* diamond cubic Si, point defect Cr_Si, charge -1, spin 3/2, about C3v symmetry, nucleus: Si with 3 Si at 2.32 Å and 1 Cr at 2.43 Å, 2.43 Å from the atom with the most spin: hybrid DFT (HSE06) (remark: the isotropic part lacks core polarization) isotropic ²⁹Si hyperfine parameter A_iso 34.9 MHz, A_dip(²⁹Si) (A∥ = A_iso + 2A_dip) 0.18 MHz